Computed values

Dy6MgSc2HfS14 (space group Pm) by r²SCAN+rVV10 (remark: 4f moments left out) -> total magnetic moment per atom 0.00 Bohr magnetons per atom
RuSi7 (space group R-3, no. 148), wavelength: 193 by HSE06 hybrid DFT -> HSE06 refractive index at 193 nm 1.46, optical birefringence at a wavelength of 193 nm based on the HSE06 electronic structure 0.063